Computed values

According to PET-MAD-S 1.6 (machine-learned potential), HgP2 in P6_3/mmc, no. 194 has a ΔHf of 0.04 eV per atom.
At the SevenNet-l3i5 (machine-learned potential) level, CrHfN2 in I4_1/amd, no. 141 shows a ΔHf of -1.07 eV per atom.
According to DFT-HSE06, Cu4SnGeS2Te4 in Pmm2 (1 + 1 superlattice) has a ΔHf of -0.24 eV per atom.
According to SOGGA, Hf4Au2AlIn in P4/mmm, no. 123 (1/1 superlattice) has a ΔHf of -0.40 eV per atom.
According to DFT (LDA), Na2TiAlTe4 in P-3m1, no. 164 (2/2 superlattice) (remark: doubtful: it includes the strain energy of another functional's geometry) has a ΔHf of -0.70 eV per atom.
At the DFT-r2SCAN level, Rh2BiSbS2 in P21 (2 + 2 superlattice) shows a ΔHf of -0.58 eV per atom.
At the mBEEF level, IrCo4 in C2/m (remark: doubtful: it includes the strain energy of another functional's geometry) shows a ΔHf of -0.03 eV per atom.
According to DFT-HSE06, Co2AgAl in P4/mmm, no. 123 (remark: doubtful: it includes the strain energy of another functional's geometry) has a ΔHf of -0.01 eV per atom.
At the DFT-r2SCAN level, MgZr2 in R-3m, no. 166 shows a ΔHf of 0.03 eV per atom.
At the DFT-HSE06 level, MgCdTeSe in P4mm, no. 99 (2/2 superlattice) (remark: doubtful: it includes the strain energy of another functional's geometry) shows a ΔHf of -0.80 eV per atom.
At the DFT-PBEsol level, YNiPtB2C in Cmme, no. 67 (1/1 superlattice) shows a ΔHf of -0.61 eV per atom.
According to LAK, HfZrCN in P-6m2 (2 + 2 superlattice) (remark: doubtful: it includes the strain energy of another functional's geometry) has a ΔHf of -1.43 eV per atom.
According to vdW-DF-C09, LaCuAu2 in Cmcm, no. 63 (remark: doubtful: it includes the strain energy of another functional's geometry) has a ΔHf of -0.43 eV per atom.
According to DFT-r2SCAN, Ca2LuGeN in P4/mmm, no. 123 has a ΔHf of -1.08 eV per atom.
At the DFT-PBEsol level, MgSe in P42/mnm shows a ΔHf of -1.19 eV per atom. Experiment gives MgSe (phase not stated) a formation enthalpy of -272.9 kJ/mol, or -1.414 eV/atom.
At the DFT-r2SCAN level, Hf2ZrScNb4 in Cmm2, no. 35 (2/2 superlattice) shows a ΔHf of 0.11 eV per atom.
At the DFT-PBEsol level, Sb3TeS in P2/c, no. 13 (2/2 superlattice) shows a ΔHf of -0.07 eV per atom.
According to r²SCAN+rVV10, La2FeRuGe2 in P-4m2 (1 + 1 superlattice) has a ΔHf of -0.53 eV per atom.
According to DFT-PBEsol, Ba2Zn in I4/mmm, no. 139 has a ΔHf of -0.12 eV per atom.
According to DFT-PBEsol, Co2GaGe in Fm-3m, no. 225 has a ΔHf of -0.23 eV per atom.
According to DFT-PBEsol, CoZnSn in Amm2 has a ΔHf of -0.10 eV per atom.
According to MS-PBEl, D022 niobium trialuminide has a ΔHf of -0.44 eV per atom.
At the DFT-r2SCAN level, Ta4CoNi in Cmme, no. 67 (1/1 superlattice) shows a ΔHf of -0.21 eV per atom.
At the r²SCAN+rVV10 level, TaMoS3Se in Pmc2_1, no. 26 shows a ΔHf of -1.08 eV per atom.
According to RPA@r²SCAN, ZnHfO3 in R3c, no. 161 has a ΔHf of -2.90 eV per atom.
According to DFT-PBEsol, AuInGeSe2S2 in P-4 (2 + 2 superlattice) has a ΔHf of -0.30 eV per atom.
At the DFT (LDA) level, W2Pt2AlCu in P4mm (1 + 1 superlattice) (remark: doubtful: it includes the strain energy of another functional's geometry) shows a ΔHf of -0.26 eV per atom.
According to DFT-r2SCAN, Mn2Co2Pt2AlGa in Pmn2_1, no. 31 (2/2 superlattice) (remark: doubtful: it includes the strain energy of another functional's geometry) has a ΔHf of -0.64 eV per atom.
According to vdW-DF-cx, Ru2CoNi2Al3 in R3m, no. 160 (remark: doubtful: it includes the strain energy of another functional's geometry) has a ΔHf of -0.44 eV per atom.
At the MACE-MPA-0 (machine-learned potential) level, Ta8CuAuGa2 in P42_12, no. 90 (2/2 superlattice) shows a ΔHf of -0.08 eV per atom.
According to MACE-MPA-0 (machine-learned potential), Ca4Co3Ir3Pb2 in R-3m, no. 166 (1/1 superlattice) has a ΔHf of -0.09 eV per atom.
At the MS-PBEl level, Ta5Mn in Cmmm, no. 65 (remark: doubtful: it includes the strain energy of another functional's geometry) shows a ΔHf of -0.01 eV per atom.